| formula | space group | system | functional | remark | magnetic moment per atom [μ_B/atom] |
|---|---|---|---|---|---|
| Ca₂CoWO₆ | No. 14 | antiferromagnetic order between adjacent (001) planes | r2SCAN meta-GGA | - | 0.00 |
| Ru6CoAg | Pm-3 | - | GAM | doubtful | 0.64 |